DFT results

Crystal & Symmetry & Functional & Total (electronic + ionic) dielectric constant \\
\hline
cubic beryllium telluride & F-43m, #216 & r²SCAN+D3 & 8 \\